Computed values

BAs incorporating 10% BP and 10^18.75 beryllium atoms per cm³, grown at 900 °C with anion share 0.5 under a hydrogen pressure of 10^−3 bar and subsequently heat-treated at 575 °C; VASP (PBEsol with hybrid band edges); log₁₀ of the free-hole density nh in cm⁻³ 18.75; thermodynamic supersaturation -0.180 eV
BAs, doped with 10^18.85 cm⁻³ Be, grown at 900 °C with anion share 0.5 and 10^−1 bar of hydrogen, annealed at 700 °C; HSE06 (33% exact exchange in cubic BN) defect energies in mass action; log₁₀ of the free-hole density nh in cm⁻³ 18.85; thermodynamic supersaturation -0.0821 eV
Al-doped 4H-SiC (10^20.5 cm⁻³) grown at 2200 °C with an anion share of 1; VASP (PBEsol); log₁₀ of the free-hole density nh in cm⁻³ 20.50; log₁₀ solid solubility (cm⁻³) 20.70; thermodynamic supersaturation -0.202 eV
CuI grown in a hydrogen ambient (10^−3 bar, 275 °C, anion share 1) with Zn at a doping level of 10^15 cm⁻³ and given a post-growth anneal at 200 °C; VASP (PBEsol with hybrid band edges) (remark: hydrogen from H2 or its compound with the anion, whichever gives it the lower chemical potential); log₁₀ of the free-hole density nh in cm⁻³ 19.27; log₁₀ of the concentration of compensating charges in cm⁻³ 17.12